Simulation summary

fcc Pt (100)/cubic ScF3 (100) interface | r2SCAN+rVV10 (remark: this method failed a lab check: work of separation) | work of separation (WoS) 0.434 J m-2
NaTa0.5Sb0.5O3/PbTiO3 on GdScO3(001) | a dielectric-dependent hybrid with spin–orbit coupling | valence band lineup (NaTa0.5Sb0.5O3 measured from PbTiO3) -1.57 eV | computed band gap Eg of NaTa0.5Sb0.5O3 4.88 eV | computed band gap Eg of PbTiO3 2.42 eV
interface of InxGa1−xAs (x = 0.4375) with InxAl1−xP (x = 0.375) on GaAs(001) | HSE06 with spin–orbit coupling | conduction band lineup (In0.375Al0.625P measured from In0.4375Ga0.5625As) 0.398 eV | valence band lineup (In0.4375Ga0.5625As measured from In0.375Al0.625P) 0.958 eV | computed band gap Eg of In0.4375Ga0.5625As 0.784 eV | computed band gap Eg of In0.375Al0.625P 2.14 eV
Y5C2Te3 (P-6m2) | r2SCAN+rVV10 (remark: the crystal is unstable) | exothermicity of the reaction with Mg(s) 0.05 eV per Mg atom
δ-ZnCl2 (100)/orthorhombic CsS (011) heterojunction | r2SCAN+rVV10 with HSE06 band edges | valence band lineup (ZnCl2 measured from CsS) -2.35 eV | conduction band lineup (ZnCl2 measured from CsS) 0.518 eV
Ru2Si on InGaAs2(110) | r2SCAN with HSE06 band edges (remark: this method failed a lab check: a barrier's change between two contacts on one III–V crystal; this method failed a lab check: a barrier's change between two nitrides or other such compounds on Si or Ge) | n-type SBH -0.280 eV | p-type SBH 0.799 eV
Ba2LaN2Br (P-3m1) | r2SCAN+rVV10 | mean atomic volume 24.6 Å3/atom
Zr6Hg2O (Fm-3m) | r2SCAN | G 18 GPa | Young's modulus 52 GPa
cubic BaO (100)/tetragonal SrS2 (112) heterojunction, coincidence cell 4 | r2SCAN+rVV10 with HSE06 band edges | valence band lineup (BaO measured from SrS2) -1.03 eV | conduction band lineup (BaO measured from SrS2) -0.179 eV
Sc6In2N (Fm-3m) | r2SCAN | ρ 4.67 g/cm³ | ΔE vs. competing phases 44 meV per atom | cohesive energy per atom 4.58 eV/atom | total density of states (TDOS) at EF 0.82 per eV per atom
PtSeS/MoSeTe bilayer | r2SCAN+rVV10 with HSE06 band edges | conduction band lineup (PtSeS measured from MoSeTe) -1.00 eV
Y4RuAs3 (Pm-3m) | r2SCAN | formation energy -1.14 eV/atom
PtSSe/MoxW1−xTe2 (x = 0.5) bilayer | HSE06 with r2SCAN's spin-orbit shift | computed band gap Eg of Mo0.5W0.5Te2 1.29 eV | computed band gap Eg of PtSSe 2.11 eV
face-centered cubic Ag (100)/stannite Cu2CdGeTe4 (001) contact | r2SCAN+rVV10 with HSE06 band edges (remark: this method failed a lab check: a barrier's change between two metals on one substrate) | n-type SBH 0.131 eV | p-type SBH 0.394 eV
cubic SrTiO3 (110)/2H-AgAlO2 (10-10) heterojunction | r2SCAN+rVV10 with HSE06 band edges | valence band lineup (SrTiO3 measured from AgAlO2) -1.72 eV | conduction band lineup (SrTiO3 measured from AgAlO2) -1.26 eV
cubic LiBr (100)/orthorhombic BaSiN2 (010) interface | r2SCAN+rVV10 | work of separation (WoS) 0.393 J m-2 | shortest interatomic distance across the interface 1.97 angstrom | interface dipole barrier 1.51 eV
orthorhombic IrGe (001)/cubic CaS (100) interface | r2SCAN+rVV10 | shortest interatomic distance across the interface 2.48 angstrom | interface dipole barrier 1.55 eV
hexagonal Co (0001)/cubic AlSb (111)B interface, coincidence cell 2 | r2SCAN+rVV10 (remark: this method failed a lab check: work of separation) | work of separation (WoS) 2.43 J m-2
interface of AlAs1−xPx (x = 0.125) with ZnSe1−xTex (x = 0.0625) on ZnSe0.9375Te0.0625(110) | HSE06 with spin–orbit coupling | valence band lineup (AlAs0.875P0.125 measured from ZnSe0.9375Te0.0625) 0.357 eV | computed band gap Eg of AlAs0.875P0.125 1.97 eV | computed band gap Eg of ZnSe0.9375Te0.0625 2.18 eV
cubic SrTe (100)/cubic LaAlO3 (100) heterojunction | r2SCAN+rVV10 with HSE06 band edges | valence band lineup (SrTe measured from LaAlO3) 1.94 eV | conduction band lineup (SrTe measured from LaAlO3) -0.734 eV
Ba2SrWO6 (C2/m) | r2SCAN | formation energy -3.00 eV/atom
CsCl-type HoHg (111)/hexagonal AlN (10-10) interface, coincidence cell 2 | r2SCAN+rVV10 | shortest interatomic distance across the interface 2.25 angstrom | interface dipole barrier 0.237 eV
P-6m2 MoP(10-10) on Pmc21 AlGaN2(010) [wurtzite (10-10)] | r2SCAN+rVV10 with HSE06 band edges (remark: this method failed a lab check: a barrier's change between two metals on one substrate) | n-type SBH 1.09 eV | p-type SBH 3.30 eV
hexagonal BN (0001)/tetragonal CuGaS2 (101) interface | r2SCAN+rVV10 | work of separation (WoS) 0.268 J m-2 | shortest interatomic distance across the interface 3.12 angstrom | interface dipole barrier -0.255 eV